{"formula": "(110) AgKCsSb surface", "sg": "Ama2", "case": "12.8 Å thin film", "xc": "HISS", "remark": "doubtful: the gap is so narrow that the bands may be crossed or inverted", "theoretical minimum direct energy gap [eV]": 0.158}
{"formula": "BiSbSe3", "sg": "Pmn21", "xc": "HSEsol", "theoretical minimum direct energy gap [eV]": 1.328, "hole effective mass (harmonic mean over directions) [m0]": 0.811}
{"formula": "(100) PtCs₂H₄ surface", "sg": "P4₂/mnm", "case": "6.1 Å thin film", "xc": "HSE06", "theoretical minimum direct energy gap [eV]": 3.989}
{"formula": "Au₂CsP", "sg": "Cmcm", "xc": "HSE06", "theoretical minimum direct energy gap [eV]": 1.683}
{"formula": "(11-20) AlGa₄PSb₄ surface", "sg": "R3m", "case": "4.2 Å thin film", "xc": "r2SCAN", "theoretical minimum direct energy gap [eV]": 1.757}
{"formula": "(100) K₂HOCl surface", "sg": "P2₁/m", "case": "12.1 Å thin film", "xc": "WC", "theoretical minimum direct energy gap [eV]": 3.831}
{"formula": "scheelite-type lutetium lithium fluoride", "xc": "HISS+SOC", "theoretical minimum direct energy gap [eV]": 11.09, "observed": "band gap = 11.0 eV (scheelite)"}
{"formula": "tetragonal BiOBr", "sg": "P4/nmm", "case": "sheet, 1 layer", "xc": "GW (G0W0@r2SCAN)", "theoretical minimum direct energy gap [eV]": 4.869, "observed": "bulk BiOBr (P4/nmm): smallest direct gap = 3.0 eV (293 K, optical absorption)"}
{"formula": "Sr2Bi2O2Se3", "sg": "C2/m", "case": "(010) surface, 4.1 Å film", "xc": "HSE06", "theoretical minimum direct energy gap [eV]": 3.080}
{"formula": "Ga₅InSe₂S₄", "sg": "Cm", "xc": "HSE06+D3", "theoretical minimum direct energy gap [eV]": 2.152}
{"formula": "(101) AlGaSrSe₄ surface", "sg": "P4/nbm", "case": "12.0 Å thin film", "xc": "HSE12", "theoretical minimum direct energy gap [eV]": 3.188}
{"formula": "AlGaInP₃", "sg": "Cc", "xc": "v2-sregTM", "theoretical minimum direct energy gap [eV]": 2.014}
{"formula": "(110) Bi₂MgBa₂ surface", "sg": "Cmc2₁", "case": "4.8 Å thin film", "xc": "LDA", "theoretical minimum direct energy gap [eV]": 1.142}
{"formula": "(11-20) InCdSbS surface", "sg": "R3m", "case": "8.8 Å thin film", "xc": "TM", "theoretical minimum direct energy gap [eV]": 1.300}
{"formula": "(11-20) NaKGe₂As₂ surface", "sg": "P3m1", "case": "5.7 Å thin film", "xc": "HSE06", "theoretical minimum direct energy gap [eV]": 1.700}
{"formula": "TlBaSb", "sg": "P6₃mc", "xc": "HISS+SOC", "theoretical minimum direct energy gap [eV]": 0.906}